Simulation summary

Calculations on Ge5Pb2Sn (Pmm2) (uniaxial strain ε = -1.5% along [001]) with r²SCAN yield a longest distance from Pb to its first shell of neighbours of 2.852 Å and a mean transverse strain of 0.495 %.
With r2SCAN+rVV10, we obtain for PbS (lead sulfide) (Cmcm) a longest distance from Pb to its first shell of neighbours of 2.975 Å.
With r²SCAN, we obtain for AgAu2CuNi4Pb8 (C2/m) (pressure: 1 GPa) a longest distance from Pb to its first shell of neighbours of 2.911 Å and a change in volume of -1.246 %.
Calculations on TlPbI3 (thallium lead iodide) (Cmcm) (+2.4% isotropic strain within the (001) plane) with r²SCAN yield a longest distance from Pb to its first shell of neighbours of 3.281 Å and a strain normal to the (001) plane of -1.777 %.
With HSE06, we obtain for Pb5HgSe6 (lead mercury selenide) (C2/m) (-0.75% isotropic strain within the (001) plane) a longest distance from Pb to its first shell of neighbours of 3.205 Å and a strain normal to the (001) plane of 0.812 %.
With r²SCAN, we obtain for Ag2HgPbS2Te2 (C2) (uniaxial strain ε = +1% along [010]) a longest distance from Pb to its first shell of neighbours of 2.899 Å and a mean transverse strain of -0.418 %.
With HSE06+D3, we obtain for PbH4 (lead hydride) (C2/c) (pressure: 2 GPa) a longest distance from Pb to its first shell of neighbours of 1.749 Å and a change in volume of -23.75 %.
Calculations on Cl9Cs4I3Pb4 (Pm) (+2% isotropic strain within the (100) plane) with r²SCAN yield a longest distance from Pb to its first shell of neighbours of 3.461 Å and a strain normal to the (100) plane of -2.090 %.
Calculations on Pb6S2SeTe3 (Pmmm) with HSE06 yield a longest distance from Pb to its first shell of neighbours of 3.216 Å.
With r2SCAN+rVV10, we obtain for In2PbCl2Br2 (C2/m) (+1.2% biaxial strain in the (001) plane) a longest distance from Pb to its first shell of neighbours of 3.007 Å and a strain normal to the (001) plane of -3.475 %.
With HSE06+D3, we obtain for beta-OPb (Pbcm) (pressure: 1 GPa) a longest distance from Pb to its first shell of neighbours of 2.455 Å and a change in volume of -4.867 %.
Calculations on intermetallic TaPb2 (Fddd) (uniaxial strain ε = +1% along [010]) with r²SCAN yield a longest distance from Pb to its first shell of neighbours of 3.744 Å and a mean transverse strain of -0.330 %.
With r²SCAN, we obtain for intermetallic Nb5Pb (Cmmm) (+1% isotropic strain within the (010) plane) a longest distance from Pb to its first shell of neighbours of 3.533 Å and a strain normal to the (010) plane of -1.005 %.
With r²SCAN, we obtain for orthorhombic CsPbBr3 (Pnma) (+2% uniaxial strain along [001]) a longest distance from Pb to its first shell of neighbours of 3.255 Å and a mean transverse strain of -0.539 %.
Calculations on GePb6Sn (Pmm2) with r²SCAN yield a longest distance from Pb to its first shell of neighbours of 2.994 Å.
With r²SCAN, we obtain for Ba4I2PbSe (P2/m) (-4.5% isotropic strain within the (001) plane) a longest distance from Pb to its first shell of neighbours of 3.361 Å and a strain normal to the (001) plane of 4.094 %.
With r²SCAN, we obtain for Pb4Se3Te3Zn2 (C2/m) (pressure: 4.5 GPa) a longest distance from Pb to its first shell of neighbours of 3.186 Å and a change in volume of -11.77 %.
With r²SCAN, we obtain for PbSn4HgSe6 (lead tin mercury selenide) (P2/m) (+1% isotropic strain within the (010) plane) a longest distance from Pb to its first shell of neighbours of 3.091 Å and a strain normal to the (010) plane of -0.953 %.
With r²SCAN, we obtain for CsNaMgPb (Ama2) a longest distance from Pb to its first shell of neighbours of 2.831 Å.
With HSE06, we obtain for Pb3SSe3Zn (Amm2) (pressure: 2 GPa) a longest distance from Pb to its first shell of neighbours of 3.204 Å and a change in volume of -5.490 %.
With HSE06, we obtain for Pb5SSe2Te2 (Imm2) (uniaxial strain ε = +1.5% along [010]) a longest distance from Pb to its first shell of neighbours of 3.229 Å.
Calculations on PbSn4Se5 (lead tin selenide) (C2/m) (+1.2% isotropic strain within the (001) plane) with r²SCAN yield a longest distance from Pb to its first shell of neighbours of 3.094 Å and a strain normal to the (001) plane of -0.816 %.
With HSE06, we obtain for Pb3O4 (Pbam) (+0.5% biaxial strain in the (001) plane) a longest distance from Pb to its first shell of neighbours of 3.226 Å and a strain normal to the (001) plane of -0.136 %.
With r²SCAN, we obtain for intermetallic MnPb4 (Fmmm) (+1% isotropic strain within the (001) plane) (remark: not the ground state) a longest distance from Pb to its first shell of neighbours of 3.405 Å and a strain normal to the (001) plane of -0.296 %.